DFT results

Task: estimate the r²SCAN+rVV10 with HSE06 band edges result for the 2D heterostructure In2Se3-oct/HfNCl (remark: this method failed a lab check: barrier for holes).
Answer: band offset VBM(HfNCl) − VBM(In2Se3-oct) -0.576 eV